Calculated properties

crystal; symmetry; theory; width of hyperbolic range [eV]; mean interband ε2 from 800 to 2500 nm
NiCu; R-3m; r2SCAN; 0.00; 49
intermetallic La2Cu2Au; C2/m; r2SCAN; 0.00; 47